First-principles data

r²SCAN+rVV10 run on La+Ta co-substituted Hf0.5Zr0.5O2 with the tetragonal P42/nmc structure (cation-site fractions: 3.12% La, 3.12% Ta), fully relaxed, single Hf15Zr15LaTaO64 SQS finished: mean Born effective charge on La atoms = 4.23 e, mean Born effective charge on Hf atoms = 5.32 e, mean Born effective charge on Zr atoms = 5.40 e, mean Born effective charge on Ta atoms = 6.12 e, mean Born effective charge on O atoms = -2.68 e
ωB97M-V//ωB97X-D3(BJ) run on gaseous Ag(MeCp), name: (methylcyclopentadienyl)silver (remark: not checked against measurements) finished: IP_vert = 7.18 eV, adiabatic ionization energy (rearranged cation) = 6.79 eV, vertical electron affinity = 1.02 eV, adiabatic electron affinity Eea = 1.21 eV, vertical electron detachment energy of the anion = 1.39 eV